Calculated properties

At the r2SCAN+rVV10 level, Ca15Bi32GeO64 in C2/m shows a volume of 17 Å³/atom.
At the DFT (r2SCAN) level, Zr23RuN12 in Pmm2 shows an energy of formation of -1.3 eV/atom.